Computed values

orthorhombic Cu$_{2}$MnGeS$_{4}$, neutral Ge$_\text{Mn}$, pure-element reservoirs, 32-atom supercell; r2SCAN+rVV10; formation energy 2.64 eV